DFT results

According to r²SCAN, the (010) surface of CdSnZnO3 (P21/m) (8.8 Å film) has an ionization potential of 5.25 eV.
According to HSE, a freestanding sheet of 14H polytype of I2Pb (layer count 3) has an ionization potential of 6.74 eV.